optB88-vdW predicts that a (11-20)-oriented surface of hafnium niobium aluminum carbide (Hf3NbAl2C2) [#156] (t_film = 8.0 Å) has a work function of 3.5 eV.
HSE06 gives Li2Mn3Te4 [Cm] a maximum spin magnetic moment on a single atom of 4.475 Bohr magnetons.
PBEsol predicts that a (001)-oriented surface of tantalum vanadium nitride (TaV2N) [#12] (t_film = 11.2 Å) has a net magnetic moment μ of 0.2 Bohr magnetons per atom.
PBEsol gives a (10-10)-oriented surface of Sc-Pd-Sn compound ScPd2Sn [#194] (t_film = 3.9 Å) a surface formation energy of 1.7 J m⁻².
r2SCAN+rVV10 gives a (10-10)-oriented surface of Sc-Rh-Ga compound Sc2RhGa3 [#194] (t_film = 13.6 Å) a work function of 3.6 eV.
HSE06 predicts that the neutral Cu(i) defect in cesium beryllium bromide (CsBeBr3) [#160] (35 atoms per supercell) has a calculated width of the largest electronic gap close to E_F of 2.667 eV, a calculated energy gap between occupied and unoccupied states of 1.464 eV, a total spin magnetic moment of the cell of 1 Bohr magnetons and a maximum spin magnetic moment on a single atom of 0.172 Bohr magnetons.
r2SCAN+rVV10 predicts that the Hf(Sc) defect in Sc-Ru-Ni compound Sc2Ru3Ni [#166] (1 out of 8) has a density of states within about 0.4 eV of the Fermi energy of 0.799 states/eV per atom.
r²SCAN gives the neutral V(B) defect in AlBN2 [#156] (36 atoms per supercell) a total spin magnetic moment of the cell of 3.001 Bohr magnetons.
r²SCAN predicts that a 2D sheet of BiSbSeTe2 has an a-axis length of 4.262 angstrom, a b-axis length of 7.415 angstrom, an average nearest-neighbor distance ⟨d_NN⟩ of 2.950 angstrom, a vertical height h between the lowest and highest atoms of 7.165 angstrom and an average distance from Se to its 6 nearest neighbors of 3.081 angstrom.
r²SCAN predicts that the Pb(Ag) defect in Mg-Rh-Ag compound Mg5RhAg [#123] (1 out of 4) has a density of states within about 0.4 eV of the Fermi energy of 0.379 states/eV per atom.
OFR2 predicts that the neutral V(Rh) defect in Rh-Pd-Sn compound Rh2PdSn [#139] (32-atom cell, chemical potentials of the pure elements) (remark: doubtful: it includes the strain energy of another functional's geometry) has a formation energy of 0.6 eV.
DD-r2SCANH gives Sr4PBr5 [C2/m] a calculated band gap of 3.9 eV.
When MgTiO3 (R-3) is measured, the formation enthalpy is -1573.6 kJ/mol. HSE06 predicts that geikielite (MgTiO3) has a formation energy of -3.1 eV/atom.
PBEsol predicts that ordered W0.5Mo0.5Ge [#187] has a θ_D from elastic constants of 400.4 K.
LDA predicts that C substituting for N (site 1 of 3) in YSc4N5 [R-3m] (1 in 15) (remark: doubtful: it includes the strain energy of another functional's geometry) has a ΔE_sub of 4.9 eV.
HSE06 gives Ca3Co4Ga2 [C2/m] a net magnetic moment μ of 0.7 Bohr magnetons per atom.
HSE06 predicts that a (001)-oriented surface of Sr-Zn compound SrZn [#62] (t_film = 12.4 Å) (remark: doubtful) has a density of states within about 0.2 eV of the Fermi energy of 0.676 states/eV per atom.
r2SCAN+SOC predicts that a neutral Zr-on-Sb antisite (site 1 of 2) in Zr3Pd4Sb4 [I-42m] (33-atom cell) has a calculated width of the largest electronic gap close to E_F of 0.307 eV and a calculated energy gap between occupied and unoccupied states of 0.000 eV.
MS-PBEl gives the Hf-Ni-Zn compound HfNi3Zn2 [#164] a density of states within about 0.4 eV of the Fermi energy of 0.590 states/eV per atom.
r²SCAN gives the neutral Cd(Ge) defect in strontium cadmium germanide (SrCd2Ge2) [#139] (25-atom cell, chemical potentials of the pure elements) a formation energy of -0.2 eV.
HSE06 gives the neutral V(N) defect (site 3 of 3) in ordered Hf0.5Zr1.5N [#65] (24 atoms per supercell) a density of states within about 0.4 eV of the Fermi energy of 0.402 states/eV per atom.
evGW0@r2SCAN gives a neutral P-on-As antisite (next to 1 Al and 3 Ga) in Ga2AlP2As [P3m1] (36-atom cell) a calculated width of the largest electronic gap close to E_F of 1.994 eV and a calculated energy gap between occupied and unoccupied states of 1.994 eV.
r2SCAN+SOC predicts that the Rh-In compound Rh3In [#139] has a formation energy of -0.2 eV/atom.
PET-OMAD-S (machine-learned potential) predicts that ordered Hf1.5Zr0.5V2C3N [#6] has a bulk modulus K of 257 GPa.